Calculated properties

Sc₄Pd₃In [R3̄m]; PET-OMat-S (machine-learned potential) (remark: without LO-TO splitting); highest optical phonon frequency at Γ 224 1/cm
RuCu2Pt2Pd4 [Imm2]; PET-OMat-S (machine-learned potential) (remark: without LO-TO splitting); highest optical phonon frequency at Γ 202 1/cm
Sc3Zr2N4 [R-3m]; PBEsol (remark: without LO-TO splitting); highest optical phonon frequency at Γ 581 1/cm
Cs₃CuGe₄ [Pmmn]; MACE-MPA-0 (machine-learned potential) (remark: without LO-TO splitting); highest optical phonon frequency at Γ 238 1/cm
Fe₇Co₉ [I4/mmm]; EAM (force field) (remark: without LO-TO splitting); highest optical phonon frequency at Γ 303 1/cm
Sr₂Pd₂Ag [C2/c]; PBEsol (remark: without LO-TO splitting); highest optical phonon frequency at Γ 172 1/cm
HfMn₂Cu [P4/mmm]; PET-OMat-S (machine-learned potential) (remark: without LO-TO splitting); highest optical phonon frequency at Γ 201 1/cm
Tl₂TeCl₄Br₂ [I4/mmm]; PBEsol (remark: without LO-TO splitting); highest optical phonon frequency at Γ 283 1/cm